DFT results

Mo3 Nb3 Si1 Sn1 (No. 146) by r2SCAN+rVV10 → crystallographic density D<sub>x</sub> 9.03 g/cm^3, decomposition energy ΔE<sub>d</sub> (compound minus competing phases) 39 meV per atom, crystal binding energy relative to isolated atoms 6.12 eV/atom, electronic DOS g(E<sub>F</sub>) 0.38 per eV per atom
lithium cyanide (No. 62) by r2SCAN, of the electrons alone → index of refraction 1.394, double refraction 0.053
Au4 Ca3 Ga5 Zn2 (No. 71) by PBEsol → fully quasi-harmonic average linear thermal expansivity at 300 K using the PBEsol functional 20.5 ×10⁻⁶ K⁻¹, PBEsol percentage of the other modes' thermal expansion cancelled at 300 K by phonons that stiffen on expansion 0.0 %, mismatch in average coefficient of linear thermal expansion (CLTE) at 300 K against a reference of 21 × 10⁻⁶/K (PBEsol) 2.9 ×10⁻⁶ K⁻¹
B2 Ge1 Hg1 O6 (No. 148) by HSE06 → computed minimum direct band gap 4.11 eV
germanous chloride (No. 15) by rev-vdW-DF2 → mean atomic volume 28.0 Å³/atom
In2S3 (Pbcn) by r2SCAN, of the electrons alone, at long wavelengths → double refraction 0.047, index of refraction 2.892 [lab value: In2S3 (γ, P-3m1): refractive index 3.06 (300 K, As-doped)]
Sr3PbSe (Pm-3m) by r2SCAN+rVV10 → net spin moment 0.00 μ_B/atom
Ca1 Rb4 Sb2 (No. 166) by r2SCAN+rVV10 (remark: without LO-TO splitting) → highest optical phonon frequency at Γ 256 1/cm
K2 S3 Ti1 (No. 63) by r2SCAN → formation energy -1.60 eV/atom
Li2 Mg1 Sn1 (No. 225) by r2SCAN → r2SCAN electron-phonon resistivity at 300 K in the lowest-resistivity direction 19.37 micro-ohm cm, resistivity anisotropy ρ<sub>max</sub>/ρ<sub>min</sub> (r2SCAN) 1, phonon-limited resistivity at 77 K from the Ziman formula (r2SCAN) 3.60 micro-ohm cm, temperature coefficient of the phonon-limited resistivity at 300 K in r2SCAN 0.36 % per K, Drude momentum relaxation time at T = 300 K calculated with r²SCAN 12.1 fs, plasma energy ħω_p (r2SCAN) 4.56 eV
O4 Th1 Ti1 (No. 88) by HSE06 → computed minimum direct band gap 5.55 eV
Co1 Fe1 O6 Tl2 (No. 146) by HSE06 → E<sub>g</sub> (HSE06) 2.00 eV